First-principles data

Q: What does HSE06 on r2SCAN+rVV10 geometries give for tetragonal (P42/nmc) Hf0.75Zr0.25O2 with Ba on 3.12% of the cation sites and compensating vacancies on 1.56% of the O sites (stress-free, one quasi-random Hf23Zr8BaO63 cell) (remark: not checked against measurements; the tetragonal cell is distorted, and is tetragonal only on average)?
A: The calculated energy band gap (counting any defect levels) is 5.69 eV.

Q: What does rev-vdW-DF2 give for the reaction CH₃OH* + Br* → CH₃O* + HBr* on Mo(321) precovered with 6.3 Br per nm² (in-plane cell area 1.11 nm²) (remark: not checked against measurements)?
A: The ΔE of reaction with adsorbates at infinite separation is 0.69 eV.

Task: estimate the r2SCAN ΔSCF result for a Ga atom (with a share of the trapped electrons; neighbours O at 1.97, 2.01 and 2.04 Å; nearest metal Zn at 2.90 Å; 1.65 Å from the defect) at an O vacancy with one H 3.1 Å away (charge -1; as H on metal; the missing O was bonded to 3 Ga; the metals nearest to the vacant site are Ga at 1.6 Å, Ga at 2.3 Å, Ga at 2.6 Å, Ga at 3.0 Å and Zn at 3.2 Å) in amorphous In-Ga-Zn-O (In:Ga:Zn = 1:4:1) (remark: not checked against measurements; a learned potential made the glass; it may ionize in a larger cell; metals trap two of the electrons, and in HSE06 such forms are almost never as stable as charge +1; includes a lasting rearrangement of the glass; without the cell's charged background, about 0.2 eV higher per unit of positive charge).
Answer: Ga 2p binding energy relative to the average for gallium in the defect-free film -1.32 eV

Q: What does r2SCAN+rVV10 give for wurtzite AlN alloyed with Ga and Lu at 8.33% and 8.33% of the cation sites, respectively (zero stress, single Al₄₀Ga₄Lu₄N₄₈ SQS, homogeneous polarization switching via the nonpolar h-BN-like phase) (remark: not checked against measurements)?
A: The ΔE_sw (switching barrier) is 235.4 meV per formula unit, the total energy change on polarization reversal with the dopant configuration frozen is 2.0 meV per formula unit and the half the switched polarization along c is 129.3 μC/cm².

Task: estimate the r2SCAN result for a Zn atom (bonded to 4 O; 3.75 Å from the defect) at interstitial H (charge +1; as a hydroxyl; nearest metals Ga at 2.3 Å, Ga at 2.3 Å, Zn at 2.4 Å, Ga at 2.7 Å and Zn at 3.0 Å) in amorphous Ga-Zn-O with Ga:Zn = 1:1 (remark: such values missed their lab check; a learned potential made the glass; includes a lasting rearrangement of the glass).
Answer: zinc-67 quadrupolar coupling C_Q 20.0 MHz and η (EFG) 0.65

Q: What does RPBE//rev-vdW-DF2 give for the reaction CH3CH2CH2C* → CH3CH2CHC* + H* on Mo/Si-terminated tetragonal MoSi2(110)?
A: The activation energy from the adsorbed reactant is 0.56 eV.

Task: estimate the HSE06 result for interstitial boron near the Si₄O₅N₂/Si(001) heterointerface (0.5 Å into the amorphous Si4O5N2 from interface 2, bonded to 1 O + 2 Si at charge +1, bonded to 1 N + 1 O + 1 Si at charge -1) (remark: one site in one model; includes a wider rearrangement of the stack; its depth differs with its charge; this method missed its lab check).
Answer: energy of the +1/-1 charge transition level above the valence-band maximum of silicon 1.11 eV, distance of the (+1/-1) trap level below E_C of Si 0.02 eV, +1/-1 CTL referenced to the VBM of amorphous Si₄O₅N₂ 3.34 eV and trap level (+1/-1) below E_C of a-Si₄O₅N₂ 2.66 eV

Task: estimate the optB88-vdW//rev-vdW-DF2 result for the reaction Ni(iPr-dad)2(g) + Al(C2H5)3(g) → NiAl(s) + 2 iPr-dad(g) + 3/2 C2H4(g) + 3/2 C2H6(g) (iPr-dad: 1,4-diisopropyl-1,4-diazabutadiene) (remark: this method missed its lab check, putting depositions too far uphill).
Answer: electronic reaction energy ΔE_r -0.01 eV, Gibbs free energy change at 200 °C for gaseous reactants and products each at 1 bar -2.37 eV, Gibbs free energy change at 300 °C for gaseous reactants and products each at 1 bar -2.83 eV and Gibbs free energy change at 400 °C for gaseous reactants and products each at 1 bar -3.28 eV